Within DFT (r2SCAN), a nickel atom occupying a hafnium lattice site in tetragonal HfSiO4 (I4_1/amd) (net spin 3 μB at charge -1 and 2 μB at charge -2) (remark: such values missed their lab check) is found to have a FWHM at 0 K of the luminescence from electron capture by a centre of charge -1 of 0.54 eV.

Within r2SCAN+rVV10, one HF molecule in GeS2 in non-crystalline form (at one cell's lowest site, centred 3.04 Å from the nearest atom of the undisturbed glass, closest contacts H to S 2.14 Å and F to S 3.04 Å, at rest) (remark: a learned potential made the glass) is found to have a net molecular charge (Bader) of -0.06 e, a bond distance within the molecule of 0.954 angstrom, a maximum atomic displacement of the glass of 0.07 angstrom and a glass strain energy of 0.03 eV.

A surface O atom (bonded to 3 La, and to C of the adsorbate; 0.3 Å below the adsorbate-free surface's top heavy atom) beside intact adsorbed acetylacetone (enol) on (0001)-oriented hexagonal La2O3 with a hydroxylated surface carrying 10.0 OH sites per nm² (coverage 0.83 per nm²) was studied in r2SCAN ΔSCF on r2SCAN+rVV10 geometries (remark: its lab check passed, but had no case like this; one of several forms of this termination; the surface is metastable, as it has a lower form; the substrate's O line converged slowly; at best metastable, as a reacted form is lower; a bond of the surface opens), where its initial-state contribution to the O 1s core-level shift relative to the substrate peak equals 0.97 eV.

Within harmonic transition-state theory on RPBE//rev-vdW-DF2, the reaction Al(CH3)2Cl* → Al(CH3)Cl* + CH3* on Al/Sc-terminated Al3Sc(111) precovered with 4.3 N(CH3)2 per nm² (1.16 nm² cell) (remark: the saddle has no imaginary mode on a rigid slab; the layer rearranges into a higher form than its reference, and a lower one may exist; may be too fast, as any rise to the separated fragments isn't counted) is found to have a log10 of the reactive sticking probability at 300 °C, assuming no blocking by the layer of -35.5.

The band of the rock of CH3 bonded to N (the highest in wavenumber of 3 such; one mode per cell) at the reacting site after the step SiMe3(NMe2) → SiMe3* + NMe2* on Ru(0001), with a quarter layer of O in hcp hollows (2×2) (1.0 nm² cell) was studied in rev-vdW-DF2 (remark: not checked against measurements; the product may have lower forms), where its IR intensity per cell with the field normal to the surface equals 1.1 km/mol.

the aqueous cleavage of the Si-As bond of SiH2(OH)-AsH2 (a cluster model of arsenic-doped silicon) by OH⁻ with N(CH3)4⁺ (3 further explicit waters, etchant at 1 mol/L, its parts already together, associative path) was studied in ωB97M-V/SMD//B3LYP-D4 (remark: this method missed its lab check), where its Gibbs free energy barrier at 25 °C (largest rise from the reactants or any preceding minimum) equals 59.8 kJ mol⁻¹ and its log10(k_Eyring/s⁻¹) per bond at 25 °C with 1 mol/L pre-associated etchant equals 2.3.

An O atom (bonded to 3 Ga at 1.83 to 2.02 Å) in amorphous 1:3:2 indium-gallium-zinc oxide (defect-free, quenched sample 6) was studied in r2SCAN with semicore states (remark: such values missed their lab check; a learned potential made the glass), where its C_Q(¹⁷O) equals 3.30 MHz.

the homogeneous gas-phase protolytic reaction between AlHCl2 and H2 producing AlH2Cl and HCl was studied in transition-state theory with Eckart tunneling on ωB97M-V//ωB97X-D3(BJ) (remark: this method missed its lab check on rates), where its log10 of the ratio of reaction rate to collision rate at 100 °C in the high-pressure limit equals -22.7, its log10 of the ratio of reaction rate to collision rate at 200 °C in the high-pressure limit equals -18.5, its log10 of the ratio of reaction rate to collision rate at 300 °C in the high-pressure limit equals -15.8 and its log10 of the ratio of reaction rate to collision rate at 400 °C in the high-pressure limit equals -13.9.

Within ωB97M-V/SMD//B3LYP-D4, the aqueous cleavage of the Ge-H bond of GeH2(GeH3)-H (a cluster model of germanium) by acid hydrolysis with H3O⁺ (3 further explicit waters, etchant at 1 mol/L, direct path with no adduct) (remark: this method missed its lab check; ωB97M-V's barriers for Ge and SiGe are far above those from measured etch rates) is found to have a Gibbs free energy barrier at 25 °C (largest rise from the reactants or any preceding minimum) of 144.1 kJ mol⁻¹, a base-10 logarithm of the per-bond Eyring rate in s⁻¹ at 25 °C and an etchant concentration of 1 mol L⁻¹ of -12.5 and an Eyring log(k_2/M⁻¹ s⁻¹) per bond at 25 °C and infinite dilution of -12.5.

the aqueous cleavage of the Ge-Si bond of GeH2F-SiH3 (a cluster model of SiGe) by HF2⁻ (3 further explicit waters, etchant at 1 mol/L, associative path) was studied in ωB97M-V/SMD//B3LYP-D4 (remark: this method missed its lab check; no saddle was found, so a constrained structure stands in for it), where its free energy of TS1 (Ge–F formation with H transfer) relative to the isolated reactants at 25 °C equals 30.5 kJ mol⁻¹ and its free energy of the second transition state (Ge–Si bond breaking) relative to the isolated reactants at 25 °C equals 150.2 kJ mol⁻¹.

Within DFT (r2SCAN), a selenium atom occupying an oxygen lattice site in inverse spinel Zn2SnO4 (P4_122) (on the 8d site with 3 Zn + 1 Sn neighbours at a mean 2.04 Å) is found to have a distance between Se and its nearest neighbor Zn in the 0 charge state of 2.34 angstrom and a Δr(Se) from the lattice site, q = 0 of 0.33 angstrom.

interstitial H near the interface of amorphous Al2O3 on SnO(001) (5.3 Å into the SnO from interface 2, bonded to 1 O at charge +1, bonded to 2 Sn at charge -1) was studied in HSE06+D3(BJ) (remark: one site in one model; one charge is only metastable; this method missed its lab check; includes rebonding), where its ε_vert(0→+1) − E_VBM(SnO) equals -0.38 eV, its E_rel (q: 0 → +1, after the vertical transition) equals 1.21 eV and its mass-weighted displacement ΔQ between charge states +1 and 0 equals 9.8 amu^½ Å.

H interstitial at the perfect screw (0°) dislocation in cubic SiC (F-43m) (Burgers vector 1/2⟨110⟩, line along ⟨110⟩, core structure: glide set, reconstructed with a double period, one defect per 12.3 Å of line) was studied in dielectric-dependent r2SCAN hybrid on r2SCAN geometries (remark: the same calculation in r2SCAN missed its lab check in Si), where its binding energy to the dislocation in charge state +1 (positive = attractive) equals 2.19 eV.

Within DFT (r2SCAN), an O atom (bonded to 1 In, 1 Ga and 1 Zn; to 3 Ga without the defect; 2.73 Å from the defect) at interstitial H (charge -1; as H on metal; nearest metals Ga at 1.5 Å, Ga at 2.6 Å, Ga at 2.8 Å, Ga at 3.4 Å and Zn at 3.4 Å) in amorphous 1:2:1 indium-gallium-zinc oxide (remark: not checked against measurements; a learned potential made the glass; usually not the lowest form at this charge; includes a lasting rearrangement of the glass; without the cell's charged background, about 0.2 eV higher per unit of positive charge; with the core hole its sign may differ) is found to have an initial-state O 1s core-level binding energy shift relative to the O average in the defect-free film of -0.54 eV and an O 1s binding energy shift in the initial-state approximation, relative to the same atom without the defect of -0.49 eV.

Within DFT (r2SCAN), interstitial phosphorus in orthorhombic NiSi (Pnma) (most stable site, P takes a site of Si and pushes that atom out, P next to 5 Ni and 2 Si, one Si atom moved from its own site to a site of Ni, host Ni displaced off the lattice sites, P taken from PH3 with release of H2) (remark: not checked against measurements; the lowest interstitial has a host atom off its site, which may take a high barrier to reach; in the undisturbed crystal it would dissolve less, bind to vacancies much more strongly and perhaps move faster) is found to have a dissolution energy neglecting zero-point vibrations of 2.77 eV and an E_sol (with ZPE) of 2.59 eV.

the loss of one H atom from adsorbed CH3CH2I to the Ir(111) surface, leaving CH2CH2I* and H*, at a PF3 precoverage of 2.9 per nm² (1.03 nm² cell) was studied in harmonic transition-state theory on RPBE//rev-vdW-DF2, where its log10 of the rate constant of the forward reaction in s⁻¹ at 200 °C equals -4.8, its log10 of the rate constant of the forward reaction in s⁻¹ at 300 °C equals -1.9, its log10 of the rate constant of the forward reaction in s⁻¹ at 400 °C equals 0.2 and its log10 of the reverse reaction rate per site in s⁻¹ at unit coverages and 300 °C equals 4.6.